DFT-LDA run on Pca2₁ ZrO2 with 6.25% Ce on the cation sites, epitaxially strained to the (001) plane of the polar phase at +2% biaxial strain, in its own lowest-energy orientation, single Zr30Ce2O64 SQS (remark: not checked against measurements) finished: calculated band-gap energy (counting any defect levels) = 2.1 eV
rev-vdW-DF2 run on reaction Ru(Me-amd)2(CO)2* → Ru(CH3NC(CH3)NCH2)(Me-amd)(CO)2* + H* on Ru(0001) precovered with 12.6 Si per nm², 1.59 nm² cell, Me-amd: N,N'-dimethylacetamidinate (remark: this method missed its lab check on clean surfaces' barriers; the layer has a lower arrangement that the search missed; the surface itself rearranges; the search may have missed a lower arrangement of the layer; the clean surface was searched harder than the layer; it binds differently on the clean surface; the clean surface's cell may differ in width) finished: difference in gas-referenced transition-state energy between the covered and clean surfaces (covered − clean) = 3.95 eV
harmonic transition-state theory on optB88-vdW//rev-vdW-DF2 run on loss of one H atom from adsorbed CHOH to the Ir(100) surface, leaving COH* and H* (remark: the same calculation in rev-vdW-DF2 missed its lab check on barriers) finished: log10 of the forward rate constant in s⁻¹ at 200 °C = 7.8, log10 of the forward rate constant in s⁻¹ at 300 °C = 8.7, log10 of the forward rate constant in s⁻¹ at 400 °C = 9.4, log10 of the site-normalized backward rate constant in s⁻¹ at unit coverages, 300 °C = 2.8
LAK on r2SCAN geometries run on In-Ga-Zn oxide (amorphous, 5:1:6 metal atomic ratio), Zn atom (bonded to 5 O; to 4 O without the defect; 2.68 Å from the defect) at interstitial H (charge -1; as a hydroxyl; nearest metals In at 2.7 Å, Zn at 2.7 Å, Ga at 2.8 Å, Zn at 2.8 Å and Zn at 3.3 Å) (remark: such values missed their lab check; a learned potential made the glass; it may ionize in a larger cell; metals trap two of the electrons, and in HSE06 such forms are almost never as stable as charge +1) finished: ⁶⁷Zn C_Q = -14.5 MHz
HSE06 ΔSCF on r2SCAN+rVV10 geometries run on chlorinated α-Al2O3(0001), with 5.1 terminal Cl and 5.1 bridging OH per nm², C atom (in C4H13N2Si; bonded to 3 H and N; C-N 1.45 Å; one of 2 alike) of the adsorbed product of the step O-H* + SiH(NMe2)3 → O-SiH(NMe2)2* + HNMe2, surface coverage 0.73 nm⁻² (remark: its lab check passed, but had no case like this; the product may have lower forms) finished: C 1s binding energy (referenced to the vacuum level of the adsorbate-free surface, calibrated to one measured line) = 292.11 eV
HSE06 hybrid DFT run on V_O near the m-HfO2(001)/a-SiO2 interface, interface 1 + 1.5 Å into m-HfO2, 3 hafnium neighbours (remark: one site in one model; a lower state of another sort isn't counted; this method missed its lab check) finished: effective electron correlation energy, U_eff, of the defect in charge state +1 = 0.59 eV
r2SCAN+rVV10//rev-vdW-DF2 run on H2O(ads) on Rh(211) with an initial acetylacetonate coverage of 1.7 per nm², 1.78 nm² cell, acac: acetylacetonate (remark: the same calculation in rev-vdW-DF2 missed its lab check on clean surfaces; the slab's lower magnetic state isn't used; the clean surface's cell may differ in width) finished: E_ads − E_ads(clean surface), positive if weaker = -0.23 eV
ωB97M-V/SMD//B3LYP-D4 run on third transition state in the aqueous cleavage of the Y-O bond of Y(OH)2(H2O)-OSi(OH)3 (a cluster model of a silicate of Y) by HF2⁻, 3 further explicit waters, etchant at 1 mol/L, a path on which the metal first binds the new group; at this point: Y-O breaks finished: Wiberg bond order between the central Y and the leaving O = 0.10, partial charge on the central Y from IAO population analysis = 1.46 e, charge of the departing O atom in the intrinsic atomic orbital basis = -1.06 e
r2SCAN+rVV10 run on single NH3 molecule on freestanding single-layer 1H-MoS2 with a V_MoS6 vacancy complex (one Mo and all six neighbouring S removed), at the TS for diffusion through the layer (remark: the gas bonds to the opening on its way, and may stay there; the molecule can also react with the sheet) finished: calculated electronic bandgap at the Gamma point (periodic sheet, 74 atoms) = 0.35 eV
optB86b-vdW on r2SCAN geometries run on nickel disilicide [No. 225], point defect Nb(Si), rich limits from the elemental reference phases or the onset of spontaneous vacancy formation, neglecting secondary compound phases (remark: not checked against measurements) finished: Nb impurity formation energy in the Ni-rich limit, referenced to bulk Nb = 0.12 eV, Nb impurity formation energy in the Si-rich limit, referenced to bulk Nb = 0.61 eV
DD-r2SCAN run on Cu2O [Pn-3m], Mg on Cu's site next to Na on Cu's site, in its lowest form at each charge (remark: not checked against measurements) finished: charge-state +1 relaxation volume, Fermi level pinned to the valence band edge = -13.3 Å³, relaxation volume at charge +1, Fermi level at the bottom of the conduction band = -10.0 Å³, lower bound over defect orientations of the formation energy change per unit tensile biaxial strain in the (001) plane, charge +1, Fermi level at VBM = -6 meV/%, maximum dE_f/dε over defect orientations for biaxial tensile strain in the (001) plane, q = +1, EF at the VBM = 91 meV/%, dE_f/dε for uniaxial stress ∥ [110] (ε > 0 in tension, q = +1, EF = E_VBM, min. over orientations) = -8 meV/%, maximum strain derivative of the defect formation energy over orientations, uniaxial tension along [110], charge state +1, Fermi level at the VBM = 41 meV/%
DD-r2SCAN run on monoclinic hafnium oxide, S(O)–Zr(Hf) complex, most favourable atomic arrangement for each defect charge (remark: not checked against measurements) finished: lowest eigenvalue of the elastic dipole tensor in charge state 0 (positive for lattice expansion) = -3.2 eV, second-largest principal component of the elastic dipole tensor for charge state 0 (positive if the defect expands the lattice) = 8.6 eV, P1 in the 0 charge state (elastic dipole principal values ordered P1 ≥ P2 ≥ P3, positive for dilatation of the crystal) = 24.3 eV
rev-vdW-DF2 run on MoO2Br2 on the Si-terminated (110) surface of Mo3Si precovered with 7.4 Br/nm², surface cell area 1.35 nm² (remark: this method missed its lab check on clean surfaces; it may split as it lands; it binds differently on the clean surface) finished: E_ads − E_ads(clean surface), positive if weaker = 3.02 eV
r2SCAN meta-GGA run on carbon [No. 227], C-site Ge at a full 60° dislocation, Burgers vector 1/2⟨110⟩, line along ⟨110⟩, glide plane (111), core structure: glide set, with a 5/7 ring and its core atoms paired along the line, one defect per 10.1 Å of line finished: shortest bond length of Ge at the dislocation core in the 0 charge state = 1.81 Å, Löwdin charge on Ge at the dislocation core in charge state 0 = 0.95 e, distance of the lowest-energy site from the dislocation core centre, charge state 0 = 1.7 Å, ΔV/V (Voronoi) of its most favorable site in the clean core (q = 0) = 23.7 %
PBEsol on r2SCAN+rVV10 geometries run on free-standing (112) slab of tetragonal (P42/nmc) ZrO2 with 8 cation layers, indexed with a = 3.6 Å, b = 3.6 Å, c = 5.2 Å, 3 × (O → 2 F) per 37 Å² surface cell on each side (remark: not checked against measurements; the bare film is only metastable; it may have no barrier to the lower form; only metastable) finished: E_sub per substitution of 2 F for one O on the pristine slab, using HF and producing H2O (negative when energetically favoured) = -2.011 eV
r2SCAN with semicore states run on In-Ga-Zn oxide (amorphous, 1:2:1 metal atomic ratio), O atom (bonded to 3 In at 2.08 to 2.15 Å), defect-free, melt-quenched sample 6 (remark: such values missed their lab check; a learned potential made the glass) finished: ¹⁷O quadrupole coupling C_Q (eQV_zz/h) = 4.50 MHz
ωB97X-D3(BJ) run on transition state of the gas-phase ligand metathesis of HfHI3 with SiH4 yielding HfH2I2 and SiH3I, singlet PES finished: unsigned imaginary frequency νi = 194 cm-1, bond length d_Hf–Si of the additional bond between the two reacting species = 2.77 Å, bond order (Mayer) of the additional Hf···Si bonding interaction between the reactants = 0.39, bond length d_Hf–H of the additional bond between the two reacting species = 2.18 Å, bond order (Mayer) of the additional Hf···H bonding interaction between the reactants = 0.20, sum of Hirshfeld charges on the atoms of the first reactant = -0.03 e
rev-vdW-DF2//r2SCAN+rVV10 run on bare In0.5Ga0.5As(110) slab, etch step *AsH2 + *AsH → *As + AsH3(g) (AsH3 forming from AsH2 and a neighbouring AsH; once the site has reacted with 3 HBr), 1.46 nm² surface cell (remark: not checked against measurements; the alloy is an ordered stand-in; the initial surface may have a lower form; the product's form varies between like surfaces) finished: reaction energy ΔE with the products at infinite separation = 1.51 eV, reaction energy to the adsorbed final state, before desorption = 0.86 eV
r2SCAN+rVV10 run on Zr(NEtMe)4 adsorbed on Ge(100)-(2×1), with one H on each dimer atom, coverage 0.39 × 10¹⁴ cm⁻², molecular state finished: Bader charge on the adsorbate (net, positive for electron loss) = 0.00 e, vacuum-level change caused by the adsorbate = -0.20 eV
r2SCAN+rVV10 run on a 2-atom Co cluster on bare Si(100), with buckled dimers (p(2×2)), lowest form found, unreacted with the surface (remark: this method missed its lab check; an atom lies within the surface; the lowest form lies wholly beneath the top layer; rests on an intact structure that is metastable against reacting with the surface; the flat form isn't level) finished: Eb/n relative to isolated gas-phase atoms (positive = bound) = 3.84 eV
r2SCAN with half a core hole run on In-Ga-Zn oxide (amorphous, 3:2:1 metal atomic ratio), O atom (neighbours Ga at 1.88 Å (which has 4 O), Ga at 1.93 Å (4 O), In at 2.13 Å (6 O); 1.45 Å from the defect) at an O vacancy (charge +2; the missing O was bonded to 1 In and 2 Ga; nearest metals Ga at 1.7 Å, In at 2.3 Å, Ga at 2.9 Å, Ga at 3.0 Å and In at 3.5 Å), broadening width 1 eV, energies corrected to reproduce the experimental peak in ZnO (remark: such values missed their lab check; a learned potential made the glass) finished: O K-edge onset energy (σ = 0.25 Mb) = 532.20 eV, O K-edge XAS centroid (528–548 eV) = 538.57 eV, O K-edge XAS peak position (1st of 2 peaks) = 534.8 eV, hν at the 2nd of 2 O K-edge absorption maxima = 537.8 eV
r2SCAN meta-GGA run on molybdenum [No. 229], Cu-S complex formed by replacing two Mo atoms with one Cu and one S, supercell of 108 sites, pair distance 3.06 Å, ideal sites 3.15 Å apart, 4 shared host neighbours (remark: this method missed its lab check on indium's pairs in Cu and Ag) finished: pair binding energy (positive when binding is favorable) = 0.275 eV
HSE06 on r2SCAN geometries run on gallium zinc oxide (amorphous, 1 Ga per 1 Zn), O atom (bonded to 4 Zn; 3.73 Å from the defect) at an O vacancy holding two H (charge +2; as one H on metal and a hydroxyl; the missing O was bonded to 1 Ga and 2 Zn; nearest metals Ga at 1.7 Å, Zn at 2.1 Å, Zn at 2.1 Å, Zn at 2.9 Å and Zn at 3.8 Å) (remark: such values missed their lab check; a learned potential made the glass) finished: ¹⁷O quadrupole coupling C_Q (eQV_zz/h) = 1.86 MHz
ωB97M-V//ωB97X-D3(BJ) run on gaseous FeCpMe(CO)2, name: dicarbonyl(cyclopentadienyl)(methyl)iron (remark: not checked against measurements) finished: vertical IE = 7.57 eV, adiabatic ionisation potential (AIP) = 7.23 eV, vertical electron detachment energy of the anion = 0.79 eV
optB88-vdW on rev-vdW-DF2 geometries run on uncoated rutile-phase TiO2(110), ordered monolayer of the amine C6H7N (R-NH2 → RNH2*, R = phenyl), molecular coverage 3.49 nm⁻², 2 per periodic cell (remark: this kind of calculation missed its lab check; sensitive to the slab's thickness; such changes were mostly too negative) finished: coating-induced work function change Δφ from the vacuum level shift under flat-band conditions = -1.85 eV
r2SCAN+rVV10 run on amorphous phase of Ta2O5, reaction Ta-O + CH3OH → Ta-OCH3 + H-O of one molecule with one Ta-O bond, single typical site: bond length 2.11 Å, Ta under attack with 6 O neighbors, departing O with 3 Ta neighbors and angles to the bond of 104° and 127° (remark: a learned potential made the glass; other bonds change too; the attacked bond doesn't fully break; includes a lasting rearrangement of the glass) finished: zero-point energy correction to the transition-state energy relative to the free gas and the empty glass = 0.01 eV, zero-point energy correction to the reaction energy (relative to the free gas and the empty glass) = 0.11 eV
r2SCAN meta-GGA run on w-aluminum nitride, Be(Al)–H(i) complex, charge 0, C3v symmetry, atom: the defect's Be, with 3 N, 1 H and 3 Al as neighbours finished: largest wavenumber from the one-atom partial Hessian (rest of the lattice frozen) = 639 cm-1, single-atom vibrational frequency along the axis of intermediate stiffness with all other atoms frozen = 637 cm-1, lowest vibrational wavenumber from the single-atom partial Hessian (all other atoms frozen) = 516 cm-1
DD-PBE0 run on interstitial H in amorphous In-Ga-Zn oxide (In:Ga:Zn = 4:1:1), mean over samples, Fermi level at the conduction band minimum, against ½H2 (remark: a learned potential made the glass; the activation energy is too high, to judge by measurements) finished: formation energy of the most stable site plus percolation barrier for migration, charge +1 = 0.24 eV
RPBE//r2SCAN+rVV10 run on β-Si3N4(10-10) with 4.5 NH2 and 4.5 NH per nm², after adsorbing 6.0 HCl per nm², reaction HCl(g) → HCl(surface, split or whole), 1.32 nm² cell (remark: not checked against measurements) finished: avg. reaction energy, zero to current coverage = -0.69 eV, incremental reaction energy, averaged from 4.5 per nm² up to this coverage = -0.31 eV
r2SCAN+rVV10//rev-vdW-DF2 run on MoBr4 adsorbed on Si-terminated tetragonal MoSi2(112) precovered with 19.4 Mo per nm², 1.24 nm² cell (remark: the same calculation in rev-vdW-DF2 missed its lab check on clean surfaces; a bond is so stretched that an adsorbate may be little more than its pieces; an adsorbed state may be short-lived; it may split as it lands) finished: binding energy to the surface (negative if bound) = -8.42 eV
LAK on r2SCAN geometries run on amorphous In-Zn oxide (In:Zn = 2:1), O atom (bonded to 2 In and 2 Zn; 2.51 Å from the defect) at interstitial H (charge -1; as a hydroxyl; nearest metals Zn at 2.5 Å, Zn at 2.6 Å, Zn at 2.6 Å, In at 2.7 Å and In at 2.8 Å) (remark: such values missed their lab check; a learned potential made the glass; it may ionize in a larger cell; metals trap two of the electrons, and in HSE06 such forms are almost never as stable as charge +1) finished: ¹⁷O quadrupole coupling C_Q (eQV_zz/h) = -2.02 MHz
HSE06 hybrid DFT run on O vacancy with added SH near the interface of amorphous HfO2 on amorphous In2O3, at a depth of 0.6 Å in amorphous In2O3 from interface 1 (remark: one site in one model; the glass itself may hold the carrier; the passivant doesn't stay bonded at the defect; includes a wider rearrangement of the stack; its depth differs with its charge; this method missed its lab check) finished: +6/+5 trap level above the valence band edge of amorphous In2O3 = 1.27 eV, +5/+3 trap level above the valence band edge of amorphous In2O3 = 1.41 eV